formula	system	functional	remark	initial-state O 1s core-level shift (CLS) from the mean O binding energy in the defect-free film [eV]	initial-state O 1s core-level binding energy shift relative to the same atom in the defect-free structure [eV]
amorphous In-Ga-Zn oxide (In:Ga:Zn = 2:1:1)	O atom (neighbours Ga at 1.93 Å (which has 5 O), Zn at 1.98 Å (4 O), In at 2.25 Å (5 O), In at 2.37 Å (5 O); 2.55 Å from the defect) at an O vacancy (charge 0; the missing O was bonded to 1 In, 1 Ga and 1 Zn; nearest metals Ga at 1.4 Å, In at 1.8 Å, Zn at 2.0 Å, In at 3.6 Å and In at 3.8 Å)	r2SCAN meta-GGA	not checked against measurements; a learned potential made the glass; with the core hole its sign may differ	-0.10	0.36
amorphous In-Ga-Zn oxide (In:Ga:Zn = 2:1:2)	O atom (bonded to 1 In, 1 Ga and 2 Zn; 2.77 Å from the defect) at an O vacancy holding one H (charge +1; as H on metal; the missing O was bonded to 1 In, 1 Ga and 1 Zn; nearest metals Ga at 1.6 Å, Zn at 2.0 Å, In at 2.4 Å, Zn at 3.5 Å and Zn at 3.7 Å)	r2SCAN meta-GGA	not checked against measurements; a learned potential made the glass; without the cell's charged background, about 0.2 eV higher per unit of positive charge; with the core hole its sign may differ	0.44	0.23
amorphous In-Ga-Zn oxide (In:Ga:Zn = 3:1:2)	O atom (bonded to 3 In and 1 Zn; to 2 In and 1 Zn without the defect; 3.56 Å from the defect) at interstitial H (charge -1; as a hydroxyl; nearest metals Zn at 2.3 Å, In at 2.4 Å, In at 2.7 Å, In at 2.8 Å and In at 3.0 Å)	r2SCAN meta-GGA	not checked against measurements; a learned potential made the glass; metals trap two of the electrons, and in HSE06 such forms are almost never as stable as charge +1; includes a lasting rearrangement of the glass; without the cell's charged background, about 0.2 eV higher per unit of positive charge; with the core hole its sign may differ	-0.07	0.20
non-crystalline Ga2O3	O atom (bonded to 3 Ga; 2.67 Å from the defect) (the higher in shift of 2 such) at an O vacancy holding two H (charge 0; as two H on metals; the missing O was bonded to 3 Ga; nearest metals Ga at 1.8 Å, Ga at 1.8 Å, Ga at 2.5 Å, Ga at 3.1 Å and Ga at 3.5 Å)	r2SCAN meta-GGA	not checked against measurements; a learned potential made the glass; with the core hole its sign may differ	0.50	0.38
non-crystalline InGaZnO4	O atom (bonded to 2 In and 1 Ga; 2.73 Å from the defect) at interstitial H (charge -1; as H on metal; nearest metals In at 1.8 Å, Zn at 2.0 Å, In at 2.2 Å, In at 2.7 Å and Zn at 2.8 Å)	r2SCAN meta-GGA	not checked against measurements; a learned potential made the glass; usually not the lowest form at this charge; without the cell's charged background, about 0.2 eV higher per unit of positive charge; with the core hole its sign may differ	-0.47	-0.20
amorphous indium gallium oxide with an atomic In:Ga ratio of 1:1	O atom (bonded to 3 In; 3.11 Å from the defect) at an O vacancy holding two H (charge 0; as two H on metals; the missing O was bonded to 2 In and 1 Ga; nearest metals Ga at 1.9 Å, In at 2.1 Å, In at 2.2 Å, Ga at 3.6 Å and In at 3.7 Å)	r2SCAN meta-GGA	not checked against measurements; a learned potential made the glass; with the core hole its sign may differ	0.10	0.07
amorphous In-Ga-Zn oxide (In:Ga:Zn = 2:2:1)	O atom (bonded to 2 In and 2 Ga; 3.33 Å from the defect) at interstitial H (charge -1; as a hydroxyl; nearest metals Ga at 2.4 Å, Zn at 2.6 Å, Zn at 2.6 Å, In at 2.8 Å and Ga at 2.9 Å)	r2SCAN meta-GGA	not checked against measurements; a learned potential made the glass; it may ionize in a larger cell; metals trap two of the electrons, and in HSE06 such forms are almost never as stable as charge +1; without the cell's charged background, about 0.2 eV higher per unit of positive charge; with the core hole its sign may differ	-0.19	0.01
amorphous indium zinc oxide with an atomic In:Zn ratio of 1:3	O atom (bonded to 2 In and 2 Zn; 2.83 Å from the defect) at an O vacancy (charge 0; the missing O was bonded to 1 In and 3 Zn; nearest metals Zn at 1.7 Å, In at 1.9 Å, Zn at 2.1 Å, Zn at 2.4 Å and Zn at 3.2 Å)	r2SCAN meta-GGA	not checked against measurements; a learned potential made the glass; it may ionize in a larger cell; with the core hole its sign may differ	0.09	0.01